formula	space group	system	functional	remark	WF shift vs. the pristine surface [eV]
Cu	Fm-3m	W solute atom at the (111) surface, vicinal (332) face without reconstruction, 11.7 Å terraces separated by close-packed B ledges (triangular microfacets), one W solute per 7.6 Å of ledge, replacing an outermost-layer Cu atom at the foot of the ledge	DFT (PBEsol)	converged only to about 0.04 eV	0.15
Ru	P63/mmc	solute Al on the (0001) surface, unreconstructed, with the A step (close-packed, with a square microfacet), on the vicinal (01-19) surface with terraces 10.5 Å wide on average, between A and B steps in turn, one Al per 8.1 Å of step, with Al attached to the step as an adatom	DFT (PBEsol)	converged only to about 0.04 eV	-0.03